DFT results

Calculations on Rh on Ti's site in tetragonal SrTiO3 in I4/mcm (net spin 1 μB at charge 0 and 0 μB at charge -1) with r2SCAN (remark: depends on the cell's size; may include a distortion of the host itself; such energies were too low in their lab check) yield a photon energy of vertical emission on electron capture at charge 0, if radiative of 0.80 eV, a vertical electron photoionization energy of the defect in charge state -1 of 2.18 eV, a vertical emission energy for recombination of a valence band hole with the defect in charge state -1 of 0.13 eV and a vertical photoionization energy for hole emission from charge state 0 of 1.51 eV. Calculations on Ni on La's site in hexagonal La2O3 in P-3m1 (net spin 3 μB at charge 0 and 2 μB at charge -1) with HSE06 (remark: such energies were too low in their lab check) yield a photon energy of vertical emission on electron capture at charge 0, if radiative of 2.23 eV and a vertical electron photoionization energy of the defect in charge state -1 of 4.88 eV. With r2SCAN, we obtain for Ti-site Fe in anatase titanium(IV) oxide in I41/amd, No. 141 (net spin 4 μB at charge 0 and 5 μB at charge -1) (remark: such energies were too low in their lab check) a photon energy of vertical emission on electron capture at charge 0, if radiative of 0.43 eV and a vertical electron photoionization energy of the defect in charge state -1 of 2.47 eV. Calculations on the H–vacancy complex (H_{i}–V_{Ga}) in zincblende gallium monoarsenide (net spin 2 μB at charge 0 and 1 μB at charge -1) with DD-r²SCAN (remark: the spin is unsure; such values missed their lab check) yield a photon energy of vertical emission on electron capture at charge 0, if radiative of 1.01 eV and a vertical photoionization energy for hole emission from charge state 0 of 0.34 eV. Calculations on the H–Y complex (H_{i}–Y_{Hf}) in monoclinic hafnium(IV) oxide in P21/c, No. 14 (net spin 1 μB at charge -1 and 0 μB at charge -2, in a metastable form at charge -1) with r2SCAN (remark: one charge is never the lowest (negative U); the pair isn't bound at some charges; the host also self-traps holes; such energies were too low in their lab check) yield a vertical emission energy for recombination of a valence band hole with the defect in charge state -2 of 0.62 eV and a vertical photoionization energy for hole emission from charge state -1 of 4.07 eV. With HISS, we obtain for the vacancy–B complex (V_{N}–B_{Ga}) in wurtzite gallium mononitride in P63mc, No. 186 (net spin 1 μB at charge +2 and 0 μB at charge +1, in a metastable form at charge +1) (remark: one charge is never the lowest (negative U); such values missed their lab check) a photon energy of vertical emission on electron capture at charge +2, if radiative of 1.78 eV, a vertical electron photoionization energy of the defect in charge state +1 of 3.96 eV, a vertical emission energy for recombination of a valence band hole with the defect in charge state +1 of 0.10 eV and a vertical photoionization energy for hole emission from charge state +2 of 2.28 eV. Calculations on Zr-site La in monoclinic zirconium(IV) oxide (net spin 3 μB at charge +2 and 2 μB at charge +1) with HSE06 (remark: the same atoms are lower as another defect; such energies were too low in their lab check) yield a photon energy of vertical emission on electron capture at charge +2, if radiative of 3.70 eV. Calculations on the C–Au complex (C_{i}–Au_{Si}) in diamond cubic elemental silicon in Fd-3m, No. 227 (net spin 2 μB at charge +1 and 1 μB at charge 0) with DD-r²SCAN (remark: the same atoms are lower as another defect; the spin is unsure; such values missed their lab check) yield a photon energy of vertical emission on electron capture at charge +1, if radiative of 0.94 eV, a vertical electron photoionization energy of the defect in charge state 0 of 1.10 eV and a vertical photoionization energy for hole emission from charge state +1 of 0.21 eV. Calculations on Al-site Pb in α-aluminum(III) oxide (net spin 1 μB at charge 0 and 0 μB at charge -1) with HISS (remark: such values missed their lab check) yield a photon energy of vertical emission on electron capture at charge 0, if radiative of 3.04 eV, a vertical electron photoionization energy of the defect in charge state -1 of 5.89 eV, a vertical emission energy for recombination of a valence band hole with the defect in charge state -1 of 3.55 eV and a vertical photoionization energy for hole emission from charge state 0 of 6.41 eV. With r2SCAN, we obtain for the Li–C complex (Li_{i}–C_{O}) in quartz (silicon(IV) oxide) in P3221, No. 154 (net spin 1 μB at charge 0 and 0 μB at charge -1) (remark: such energies were too low in their lab check) a photon energy of vertical emission on electron capture at charge 0, if radiative of 1.89 eV, a vertical electron photoionization energy of the defect in charge state -1 of 4.25 eV, a vertical emission energy for recombination of a valence band hole with the defect in charge state -1 of 2.36 eV and a vertical photoionization energy for hole emission from charge state 0 of 4.72 eV. Calculations on Y on Zr's site next to interstitial H in HfZrO4 in Pc (net spin 0 μB at charge 0 and 1 μB at charge -1) with DD-r²SCAN (remark: one charge is never the lowest (negative U); the host also self-traps holes; such values missed their lab check) yield a vertical emission energy for recombination of a valence band hole with the defect in charge state -1 of 4.55 eV. Calculations on the C–Al complex (C_{Si}–Al_{Si}) in beta-trisilicon tetranitride (net spin 1 μB at charge 0 and 0 μB at charge -1, in a metastable form at charge -1) with r2SCAN (remark: such energies were too low in their lab check) yield a photon energy of vertical emission on electron capture at charge 0, if radiative of 2.97 eV, a vertical electron photoionization energy of the defect in charge state -1 of 4.60 eV, a vertical emission energy for recombination of a valence band hole with the defect in charge state -1 of 0.38 eV and a vertical photoionization energy for hole emission from charge state 0 of 2.02 eV. Calculations on Ga-site Ir in beta-gallium sesquioxide (on the Ga site with 6 O neighbours at a mean 2.00 Å, net spin 1 μB at charge +1 and 0 μB at charge 0) with HSE06 (remark: the host also self-traps holes; such energies were too low in their lab check) yield a vertical emission energy for recombination of a valence band hole with the defect in charge state 0 of 1.54 eV and a vertical photoionization energy for hole emission from charge state +1 of 3.10 eV. With r2SCAN, we obtain for Y-site Bi in cubic yttrium sesquioxide in Ia-3, No. 206 (on the Y site with 6 O neighbours at a mean 2.28 Å, net spin 1 μB at charge +1 and 0 μB at charge 0) (remark: one charge is never the lowest (negative U); the host also self-traps holes; such energies were too low in their lab check) a vertical emission energy for recombination of a valence band hole with the defect in charge state 0 of 0.16 eV and a vertical photoionization energy for hole emission from charge state +1 of 1.98 eV. Calculations on B on Al's site next to a vacancy of N in wurtzite AlN in P63mc (net spin 0 μB at charge +3 and 1 μB at charge +2) with HISS (remark: such values missed their lab check) yield a photon energy of vertical emission on electron capture at charge +3, if radiative of 3.37 eV, a vertical electron photoionization energy of the defect in charge state +2 of 6.17 eV, a vertical emission energy for recombination of a valence band hole with the defect in charge state +2 of 0.45 eV and a vertical photoionization energy for hole emission from charge state +3 of 3.24 eV. With r2SCAN, we obtain for a substitutional Nb impurity in diamond (carbon) (net spin 0 μB at charge +1 and 1 μB at charge 0) (remark: such energies were too low in their lab check) a photon energy of vertical emission on electron capture at charge +1, if radiative of 1.64 eV, a vertical electron photoionization energy of the defect in charge state 0 of 2.91 eV, a vertical emission energy for recombination of a valence band hole with the defect in charge state 0 of 1.45 eV and a vertical photoionization energy for hole emission from charge state +1 of 2.72 eV.